Computed values

formula	symmetry	case	functional	remark	result
β-Si3N4(0001) with 6.0 OH and 6.0 NH per nm²	-	reaction O-H* + RuCp2 → O-Ru(C5H5)* + CpH (RuCp2 = bis(cyclopentadienyl)ruthenium), 1.50 nm² cell, gas at 10 Pa	transition-state theory on r2SCAN+rVV10	this method missed its lab check on sticking probabilities; the slab has a lower form	log10 of the net rate per site in s⁻¹, ignoring competing reactions (150 °C) -19.5; log10 of the net rate per site in s⁻¹, ignoring competing reactions (250 °C) -14.7; log10 of the net rate per site in s⁻¹, ignoring competing reactions (350 °C) -11.5; log10 of the net rate per site in s⁻¹, ignoring competing reactions (450 °C) -9.3
clean c-TaN(100) with a distorted structure	-	C atom (in C3H9Si; bonded to 3 H and Si; one of 3 alike) of reacted SiMe3(NMe2) (split into C3H9Si (on N) and C2H6N (on Ta)), surface concentration Γ = 0.65 nm⁻²	r2SCAN ΔSCF on r2SCAN+rVV10 geometries	its lab check passed, but had no case like this; the thin slab distorts; the surface is metastable, as it has a lower form; the slab is probably too thin, so it may be 0.4 eV off; other products may be lower	core-level C 1s binding energy (from the Fermi level, calibrated to one measured line) 285.14 eV
otherwise H-saturated Si(001)(2×1) containing rebonded SB steps	-	reaction SiH4(g) → SiH3* + H* (dissociative adsorption) at two neighbouring rebonded atoms at a step's foot (bare Si and bare Si), cell cross-section 4.73 nm² parallel to the surface	rev-vdW-DF2//r2SCAN+rVV10	r2SCAN+rVV10 missed its lab check on barriers	activation barrier (from the adsorbed state) -0.06 eV; transition-state energy (relative to the separated reactants) -0.29 eV; reverse barrier 2.18 eV; overall barrier (largest rise from any state to a later one) 0.00 eV
surface reaction Mo(cyclo[CCHCHCHCH])_ads → Mo_ads + cyclo[CCHCHCHCH]_ads on Mo(111)	-	-	rev-vdW-DF2	this method puts whole depositions too far uphill	reaction energy (each species adsorbed separately) 0.21 eV
bare W(100) slab	-	one impact of a neutral 25 eV He atom, normally incident, aimed 0.81 Å from a top-layer W atom and 1.67 Å from one 1.5 Å deep, substrate temperature 0 K, depths relative to the highest substrate atom, negative above it	r2SCAN molecular dynamics	one trajectory, not a mean	gain in potential energy (at 48 fs) 2.28 eV; gain in potential energy (at 91.5 fs) 4.17 eV; gain in potential energy (at 175.5 fs) 4.74 eV
bare Co(0001)	-	etch step NF3(g) → 2 F (each on 3 Co) + NF (on 3 Co) (NF3 breaking its N-F bond), 0.84 nm² cell	r2SCAN+rVV10	-	Bader charge of the reacting Co atom at the transition state 0.00 e; Bader charge of the reacting N atom at the transition state 0.60 e; Bader charge of the reacting F atom at the transition state -0.35 e
alpha-Al2O3	R-3c	interstitial Cu, charge +2, spin 1/2, about Ci symmetry, nucleus: Al with 6 O at 1.82 to 2.07 Å, 3.7 Å from the atom with the most spin, mean of 4 alike	DD-PBE0 on HSE06 geometries	-	quadrupole coupling eQVzz/h of ²⁷Al 3.18 MHz; net spin on the atom (in its Voronoi cell) 0.002 electrons
gas-phase dissociative electron attachment e⁻ + Si2H5(NiPr2) → SiH3SiHN(CH(CH3)2)2⁻ + H	-	parent molecule: (diisopropylamino)disilane	r2SCAN-D4//ωB97X-D3(BJ)	not checked against measurements	thermochemical threshold energy at 0 K 2.09 eV